[TASK on r2SCAN+rVV10 geometries] 2H-MoS2 (space group P63/mmc) with Hf replacing 4.17% of the Mo atoms (7.7×10²⁰ cm⁻³), bulk layered host at its undoped r2SCAN+rVV10 lattice constants, regularly spaced neutral dopants, without spin-orbit effects (remark: not checked against measurements; its carriers just fill a band of the ordered array, and might be free in a random alloy): energy of the conduction valley at K relative to the valley between Γ and K (undoped host) = -0.072 eV, change on doping in the energy of the conduction valley at K relative to the valley between Γ and K = 0.031 eV